First-principles data

Task: estimate the B2GP-PLYP-D3(BJ)//ωB97X-D3(BJ) result for the gas-phase dissociative ionization e⁻ + Ni(OH)(dmap) → Ni(OH)⁺ + dmap + 2 e⁻ (dmap: 1-dimethylamino-2-propoxo) (remark: not checked against measurements).
Answer: thermochemical threshold energy at 0 K 13.11 eV

Q: What does r2SCAN give for the substitutional Si-Cl pair (both on Mo sites) in Mo (space group Im-3m, cubic) (108-site supercell, 3.58 Å apart, on lattice sites 3.15 Å apart, sharing no host neighbours)?
A: The change in the relaxation volume on pairing is 0.5 Å³, the largest displacement of a host atom is 0.09 Å, the Bader charge of Si is -0.58 e, the shortest Si-Mo distance is 2.74 Å, the displacement of Si off the lattice site is 0.01 Å and the Bader charge of Cl is -0.79 e.